DFT results

According to GGA-PBEsol, Cu3Au-type PtCu₃ has an electronic density of states near the Fermi level (within about 0.2 eV) of 0.478 states/eV per atom.
At the GW (G₀W₀@PBE) level, dilithium oxide (space group Pn3̄m) shows a calculated lowest direct bandgap of 5.102 eV.
According to GGA-PBE, Ni₂Ga intermetallic (space group P6₃/mmc) has an average volume per atom of 11.9 A^3/atom.
At the GGA-PBEsol level, Hf2Ti3VN6 (space group Cm) (+1% uniaxial strain along [001]) shows an average volume per atom of 10.0 A^3/atom.
According to HSEsol+SOC, ScGaN₂ (scandium gallium nitride) (space group R3̄m) has a calculated lowest direct bandgap of 3.964 eV.
At the LDA level, Ti₂MoN₃ (titanium molybdenum nitride) (space group P3̄m1) shows an electronic density of states near the Fermi level (within about 0.2 eV) of 0.516 states/eV per atom.
According to rVV10, VTiTe₄ (vanadium titanium telluride) (space group P2/m) has a crystallographic density D_x of 6.189 g/cm^3, a mean nearest-neighbor separation of 2.766 Å, an a of 6.579 Å, a unit-cell edge length b of 3.767 Å, a c-axis length of 6.595 Å and a lattice parameter β (conventional cell) of 90.14 degrees.
At the GGA-PBEsol level, Ti3MoSi3Ge (space group Pm) (+3% biaxial strain in the (001) plane) shows an electronic density of states near the Fermi level (within about 0.2 eV) of 0.710 states/eV per atom.